Computed values

Calculations on the surface reaction SiFN(CH₃)₂_ads → N(CH₃)₂_ads + SiF_ads on C54 TiSi₂(111), Si termination with optB88-vdW//rev-vdW-DF2 (remark: the same calculation in rev-vdW-DF2 missed its lab check) yield an activation barrier relative to the adsorbed reactant of 0.58 eV.
With optB88-vdW//rev-vdW-DF2, we obtain for the reaction HCOOH* → CHOH* + O* on Ir(111) (remark: the same calculation in rev-vdW-DF2 missed its lab check) an activation barrier relative to the adsorbed reactant of 0.92 eV and an apparent activation energy relative to the gas-phase reactant of 0.17 eV.
With r²SCAN+rVV10//rev-vdW-DF2, we obtain for the elementary step cyclo[C(C(CH₂)(CH₃))CHCHC(CH₃)CHCH]* -> cyclo[C(C(CH)(CH₃))CHCHC(CH₃)CHCH]* + H* on the Ru(0001) surface (remark: the same calculation in rev-vdW-DF2 missed its lab check) an activation barrier relative to the adsorbed reactant of 0.46 eV and an apparent activation energy relative to the gas-phase reactant of -4.11 eV.
With rev-vdW-DF2, we obtain for the surface reaction SiH₃CH₃(a) → CH₃(a) + SiH₃(a) on (Sc,Si)-terminated ScSi(010) in the c < a < b axis convention (remark: this method missed its lab check) an activation barrier relative to the adsorbed reactant of 0.59 eV and an apparent activation energy relative to the gas-phase reactant of -0.50 eV.
With optB88-vdW//rev-vdW-DF2, we obtain for CH₂NCH(ads) → CH₂(ads) + HCN(ads) on mixed-terminated (Hf/N) HfN(100) (remark: the same calculation in rev-vdW-DF2 missed its lab check; the program warned about an electronic state) an activation barrier relative to the adsorbed reactant of 0.75 eV.
With r²SCAN+rVV10//rev-vdW-DF2, we obtain for the bond scission of adsorbed CH₃C(O)CHC(CH₂)O that gives CH₂C(O)CHC(CH₂)O* and H* on molybdenum (321) (remark: the same calculation in rev-vdW-DF2 missed its lab check) an activation barrier relative to the adsorbed reactant of 0.56 eV.
Calculations on Ru(CO)₅* → Ru(CO)₄* + CO* on Ru/Si-terminated RuSi(110) with the CsCl structure with optB88-vdW//rev-vdW-DF2 (remark: the same calculation in rev-vdW-DF2 missed its lab check; it probably has a faster way to split; further bonds break past the saddle) yield an activation barrier relative to the adsorbed reactant of 0.24 eV and an apparent activation energy relative to the gas-phase reactant of -1.78 eV.
Calculations on the reaction PtF₃(a) → PtF₂(a) + F(a) on PtSi(011), Si termination, b < a < c axis convention with r²SCAN+rVV10//rev-vdW-DF2 (remark: the same calculation in rev-vdW-DF2 missed its lab check) yield an activation barrier relative to the adsorbed reactant of 0.03 eV.
With optB88-vdW//rev-vdW-DF2, we obtain for the dissociation of adsorbed SiClCH₃ into adsorbed CH₃ and SiCl on the Si-terminated (112) surface of tetragonal MoSi₂ (remark: the same calculation in rev-vdW-DF2 missed its lab check) an activation barrier relative to the adsorbed reactant of 1.37 eV.
Calculations on the reaction Mo((CH3)3CNH)((CH3)3CN)(NH2)* → Mo((CH3)3CNH2)((CH3)3CN)(NH)* on Mo/N-terminated β-Mo2N(001) with optB88-vdW//rev-vdW-DF2 (remark: the same calculation in rev-vdW-DF2 missed its lab check; the program warned about an electronic state) yield an activation barrier relative to the adsorbed reactant of 1.49 eV.
With RPBE//rev-vdW-DF2, we obtain for the reaction CH3N(C)CHC* → CH3NC* + CHC* on Al/Co-terminated CoAl(110) (remark: the program warned about an electronic state; a much lower path may exist) an activation barrier relative to the adsorbed reactant of 1.49 eV.
With optB88-vdW//rev-vdW-DF2, we obtain for Al–acac cleavage in Al(N(CH₃)₂)(acac)* forming Al(N(CH₃)₂)* and acac* on the Al/Sc-terminated (111) surface of Al₃Sc (acac: acetylacetonate) (remark: the same calculation in rev-vdW-DF2 missed its lab check; DFT didn't follow the whole path) an activation barrier relative to the adsorbed reactant of 0.94 eV.
With RPBE//rev-vdW-DF2, we obtain for the reaction SiHBr* → SiH* + Br* on Si-terminated Mo3Si(110) an activation barrier relative to the adsorbed reactant of 0.44 eV.
With optB88-vdW//rev-vdW-DF2, we obtain for formation of cyclo[CCCHCHCH]* and H* from cyclo[CCHCHCHCH]* on the NiSi(111) facet with Ni/Si termination (remark: the same calculation in rev-vdW-DF2 missed its lab check) an activation barrier relative to the adsorbed reactant of 0.92 eV.
With r²SCAN+rVV10//rev-vdW-DF2, we obtain for cleavage of fluorine from surface-bound Al(CH₃)F₂, with Al(CH₃)F and F both staying adsorbed, on Al₃Ti(110) terminated by aluminum (remark: the same calculation in rev-vdW-DF2 missed its lab check) an activation barrier relative to the adsorbed reactant of 0.68 eV and an apparent activation energy relative to the gas-phase reactant of -1.43 eV.
Calculations on *SiIN(CH₃)₂ → *N(CH₃)₂ + *SiI on the Si-terminated (101̄2) facet of NbSi₂ with RPBE//rev-vdW-DF2 yield an activation barrier relative to the adsorbed reactant of 0.32 eV.
Calculations on θ-CuAl₂(001), Al-terminated: cyclo[CCH₂CH₂CHCHCHCH₂CH]* → cyclo[CCH₂CHCHCHCHCH₂CH]* + H* with RPBE//rev-vdW-DF2 yield an activation barrier relative to the adsorbed reactant of 1.34 eV.
With rev-vdW-DF2, we obtain for cleavage of fluorine from surface-bound SiCl₃F, with SiCl₃ and F both staying adsorbed, on CoSi₂(111) terminated by silicon (remark: this method missed its lab check) an activation barrier relative to the adsorbed reactant of 1.25 eV and an apparent activation energy relative to the gas-phase reactant of 0.86 eV.
Calculations on the reaction Al(CH3CH(CH2)CH3)* → Al* + CH3CH(CH2)CH3* on Al/Ni-terminated NiAl(110) with rev-vdW-DF2 (remark: this method missed its lab check; the saddle has no imaginary mode on a rigid slab) yield an activation barrier relative to the adsorbed reactant of 1.49 eV.
Calculations on cleavage of hydrogen from surface-bound N(CH₃)₂, with CH₃NCH₂ and H both staying adsorbed, on Al₃Ta(110) terminated by aluminum with optB88-vdW//rev-vdW-DF2 (remark: the same calculation in rev-vdW-DF2 missed its lab check) yield an activation barrier relative to the adsorbed reactant of 1.36 eV.
Calculations on RhCl(PF₃)₂* → Rh(PF₃)₂* + Cl* on Rh(111) precovered with 6.4 Cl/nm² (lateral cell area: 1.57 nm²) with optB88-vdW//rev-vdW-DF2 (remark: the same calculation in rev-vdW-DF2 missed its lab check on clean surfaces' barriers) yield an activation barrier relative to the adsorbed reactant of 0.45 eV and a transition-state destabilization relative to the clean surface, both energies referenced to the gas (positive = less stable) of 1.64 eV.
With r²SCAN+rVV10//rev-vdW-DF2, we obtain for the reaction SiCl2I2* → SiCl2I* + I* on Si-terminated ZrSi2(021) (axes c < a < b) (remark: the same calculation in rev-vdW-DF2 missed its lab check; the saddle is mainly another motion than the bond's breaking; the top lies below the separated reactants or products) an activation barrier relative to the adsorbed reactant of -0.04 eV and an apparent activation energy relative to the gas-phase reactant of -0.66 eV.
With rev-vdW-DF2, we obtain for amidinate ligand loss from Al(N(CH₃)₂)(Me-amd)* to give Al(N(CH₃)₂)* and Me-amd* on Al/Ir-terminated IrAl(110) (Me-amd: N,N'-dimethylacetamidinate) (remark: this method missed its lab check; DFT didn't follow the whole path) an activation barrier relative to the adsorbed reactant of 0.94 eV.
Calculations on the reaction TiCpCl3* → Ti(cyclo[CCHCHCHCH])Cl3* + H* on Si-terminated TiSi(210) (axes b < c < a) with optB88-vdW//rev-vdW-DF2 (remark: the same calculation in rev-vdW-DF2 missed its lab check; the barrier may be too low, as DFT didn't follow the whole path) yield an activation barrier relative to the adsorbed reactant of 1.18 eV and an apparent activation energy relative to the gas-phase reactant of -0.98 eV.
With RPBE//rev-vdW-DF2, we obtain for the reaction Ta(NH3)Cp(CO)2* → TaCp(CO)2* + NH3* on N-terminated ε-TaN(10-11) (remark: a bond is so stretched that an adsorbate may be little more than its pieces; a pose with a barely broken bond is lower; the barrier may be far too high, as the path may not begin at the reactant's lowest pose; only an estimate, as no saddle converged) an activation barrier relative to the adsorbed reactant of 0.24 eV.
With rev-vdW-DF2, we obtain for the reaction CHNH2* → NH2* + CH* on Ni-terminated δ-Ni2Si(100) (axes b < a < c) (remark: this method missed its lab check) an activation barrier relative to the adsorbed reactant of 1.40 eV.
Calculations on RhH(PF₃)(ads) → RhH(ads) + PF₃(ads) on RhSi(011) with Si termination, MnP structure type, axes b < a < c with r²SCAN+rVV10//rev-vdW-DF2 (remark: the same calculation in rev-vdW-DF2 missed its lab check) yield an activation barrier relative to the adsorbed reactant of 1.61 eV.
Calculations on cleavage of chlorine from surface-bound SiCl₃F, with SiCl₂F and Cl both staying adsorbed, on TaSi₂(101̄2) terminated by silicon with rev-vdW-DF2 (remark: this method missed its lab check) yield an activation barrier relative to the adsorbed reactant of 0.57 eV and an apparent activation energy relative to the gas-phase reactant of 0.17 eV.
Calculations on the surface reaction CH₃C_ads → CH₂C_ads + H_ads on TiN(100), N/Ti termination with RPBE//rev-vdW-DF2 (remark: the saddle has no imaginary mode on a rigid slab) yield an activation barrier relative to the adsorbed reactant of 1.07 eV.
Calculations on the reaction CH2C(C)CH2* → CH2C(C)CH* + H* on Al-terminated RuAl(100) precovered with 1.9 tmm per nm² (1.07 nm² cell, tmm: trimethylenemethane) with rev-vdW-DF2 (remark: this method missed its lab check on clean surfaces' barriers) yield an activation barrier relative to the adsorbed reactant of 1.81 eV, an Ea of the reverse step, with the products adsorbed apart as the reference of 0.44 eV and a transition-state destabilization relative to the clean surface, both energies referenced to the gas (positive = less stable) of 0.02 eV.
Calculations on cleavage of hydrogen from surface-bound SiHI₃, with SiI₃ and H both staying adsorbed, on NiSi₂(111) terminated by silicon with r²SCAN+rVV10//rev-vdW-DF2 (remark: the same calculation in rev-vdW-DF2 missed its lab check) yield an activation barrier relative to the adsorbed reactant of 0.59 eV and an apparent activation energy relative to the gas-phase reactant of -0.10 eV.
With r²SCAN+rVV10//rev-vdW-DF2, we obtain for the reaction SiCl3* → SiCl2* + Cl* on Co(0001) (remark: the same calculation in rev-vdW-DF2 missed its lab check) an activation barrier relative to the adsorbed reactant of 0.03 eV.